Sn2Si3Ge3 (Cm, #8); LDA (remark: doubtful: it includes the strain energy of another functional's geometry); excess enthalpy over a mechanical mixture of Imm2 SnSi3 and Imm2 SnGe3: 12.30 meV per atom